Simulation summary

DFT-r2SCAN run on Ag2CdGeTe2S2 (C2) (remark: doubtful: the cell and its end members may not have kept one structure) finished: energy of mixing from Ag2CdGeTe4 and Ag2CdGeS4 in the I-4 structure = 32.09 meV/atom